Computed values

Q: What does transition-state theory on optB88-vdW//r2SCAN+rVV10 (no better than guessing on published processes) give for the initial uptake of bis(cyclopentadienyl)dimethylhafnium with no inhibitor on native molybdenum oxide, modeled as amorphous MoO3 with 4.1 OH groups per nm², compared with amorphous SiO2 with 4.1 OH groups per nm² (precursor pressure of 10 Pa) (remark: r2SCAN+rVV10 missed its lab check on sticking probabilities; first steps on ideal surfaces, not a film's selectivity; one patch of a glass that a learned potential made; the slab has a lower form; this approach missed its lab check on selectivity; uptake on oxidised Mo may be too high)?
A: The log10 of the uptake rate on oxidised Mo over that on SiO2 (150 °C) is 0.0, the log10 of the uptake rate on oxidised Mo over that on SiO2 (250 °C) is 0.0 and the log10 of the uptake rate on oxidised Mo over that on SiO2 (350 °C) is 0.0.